Simulation summary

- a 4-layer stack of WSi2N4 in AbBcBbA CaAbAaC AbBcBbA BcCaCcB stacking, sites lettered from the bottom, anions in capitals: rev-vdW-DF2 (remark: not checked against measurements; this method probably binds layers somewhat too strongly) E_b per interface 23.63 meV Å⁻²
- 4-layer stack of MoSi2N4 in AbBcBbA BcCaCcB CaAbAaC BcCaCcB stacking, stacking written from the bottom layer up, anion sites capitalized: r²SCAN+rVV10 (remark: not checked against measurements) E_b per interface 26.80 meV Å⁻², Δφ (electrostatic potential in vacuum, above minus below) 132.4 mV, out-of-plane dipole moment per unit area P_2D (positive upward) 1.172 pC/m
- bilayer of α-In2Se3-type In2S3 (fourfold side down) on α-In2Se3-type In2S3 (fourfold side up) sliding from AcBbA BcCaB to AcBbA CaAbC stacking, anion sites in capitals, lowest plane first, at a biaxial strain of -4%: optB86b-vdW (remark: not checked against measurements; a layer's own planes slip at some shifts, so it may keep its form only by symmetry; this method probably binds layers somewhat too strongly) interlayer binding energy E_b 19.36 meV Å⁻²
- parallel AlS bilayer (GaSe prototype) translating from AbbA BccB to AbbA CaaC stacking, stacking written from the bottom layer up, anion sites capitalized: optB86b-vdW (remark: not checked against measurements; this method probably binds layers somewhat too strongly) interlayer binding energy E_b 19.68 meV Å⁻², E_barrier for interlayer sliding 12.20 meV per unit cell, activation energy per unit area for layer sliding 1.111 meV Å⁻²
- antiparallel bilayer of WGe2N4 sliding from AbBcBbA BaAcAaB to AbBcBbA CbBaBbC stacking, stacking written from the bottom layer up, anion sites capitalized: rev-vdW-DF2 (remark: not checked against measurements; this method probably binds layers somewhat too strongly) interlayer binding energy (in AbBcBbA BaAcAaB stacking) 24.06 meV/Å², sliding barrier (out of AbBcBbA BaAcAaB stacking) 41.09 meV per unit cell, sliding barrier per area (out of AbBcBbA BaAcAaB stacking) 5.229 meV/Å², sliding barrier (out of AbBcBbA CbBaBbC stacking) 1.36 meV per unit cell
- parallel CdCl2-on-SnSe2 bilayer undergoing a sliding-induced stacking transition from AbC AbC to AbC BcA, sites labeled bottom to top, uppercase for anions and lowercase for cations, strained to the same lattice parameter: optB86b-vdW (remark: not checked against measurements; sensitive to the choice of valence shells) interlayer binding energy per unit area in AbC AbC stacking 16.71 meV Å⁻², interlayer slip barrier from AbC AbC stacking 15.47 meV per unit cell, sliding barrier per area out of AbC AbC stacking 1.220 meV Å⁻², sliding barrier out of AbC BcA stacking 11.48 meV per unit cell, interlayer shear strength τ_s out of AbC AbC stacking 264 MPa
- a parallel bilayer of CdCl2 on HfSe2 sliding from AbC AbC to AbC BcA stacking, sites lettered from the bottom, anions in capitals, strained to a common lattice: rev-vdW-DF2 (remark: not checked against measurements; sensitive to the choice of valence shells) interlayer binding energy per unit area in AbC AbC stacking 14.80 meV Å⁻², interlayer slip barrier from AbC AbC stacking 17.91 meV per unit cell, sliding barrier per area out of AbC AbC stacking 1.458 meV Å⁻², sliding barrier out of AbC BcA stacking 7.80 meV per unit cell, interlayer shear strength τ_s out of AbC AbC stacking 305 MPa
- a 5-layer stack of WS2 in AbA BaB AbA BaB AbA stacking, sites lettered from the bottom, anions in capitals: optB86b-vdW (remark: not checked against measurements; this method probably binds layers somewhat too strongly) E_b per interface 25.41 meV Å⁻²